Computed values

Ni8P3 [R-3c] by r2SCAN+rVV10 -> ratio of the two largest principal plasma energies (smaller/larger) 1, solar absorption efficiency of a flat surface 41 %, T_vis (daylight, 10 nm thick film) 25 %, −ε_1/ε_2 at 633 nm 0.22, reflectance (633 nm) 60 %, absolute reflectance anisotropy between polarizations at 633 nm 4 points
Na12LiIn6 [R-3] by r2SCAN+rVV10 -> magnetic moment per atom 0.00 Bohr magnetons per atom
Cu(BrO3)2 [P21] by r2SCAN+U (remark: the magnetic order is undecided) -> magnetic moment per atom 0.11 Bohr magnetons per atom
LaMg4Ag2 [P42/mnm] by phonons alone in r2SCAN, at 300 K -> electron mean free path at room temperature 9.1 nm, phonon contribution to the electrical resistivity at room temperature at the r2SCAN level, with any spin-orbit coupling (SOC) correction included 26.67 μΩ-cm
(10-14)-oriented beta-MoB2 surface by r2SCAN+rVV10 -> surface energy γ 2.73 J/m^2
monticellite (CaMgSiO4) [Pnma] by perturbation theory (r2SCAN) -> high-frequency dielectric constant used as input to AMSET 2.8
BaSrAuSi3 [Cmme] by r2SCAN -> computed VBM–CBM gap 0.00 eV
ScAlO3 [R-3] by r2SCAN -> computed min. direct gap 5.12 eV